First-principles data

cobalt aluminum silicide (CoAlSi) (space group P2_1/m, monoclinic) by HSE06 → density of states within about 0.2 eV of the Fermi level 0.358 states/eV per atom, shear modulus (Hill average) 88.32 GPa, Young's modulus (Hill average) 223.5 GPa, Poisson's ratio (Hill average) 0.265, longitudinal speed of sound in a polycrystal 7.616 km/s, transverse speed of sound in a polycrystal 4.305 km/s